Simulation summary

* osmium gallium silicide Os2Ga5Si [C2/m, No. 12], (110)-oriented surface: r2SCAN meta-GGA WF 4.4 eV
* intermetallic Cs2Au [P6_3/mmc, No. 194]: r²SCAN+rVV10 ΔH_f -0.1 eV atom⁻¹